DFT results

Crystal  Symmetry  Theory  Calculated band gap [eV]
BeCAs2  I-42d  DFT-PBEsol  0.00
PbSe2  Pbcn  GW (G0W0@r2SCAN)  0.59
CaCdZnSe3  Imm2  HLE17  2.32
rocksalt lanthanum nitride  Fm-3m  MS2  0.00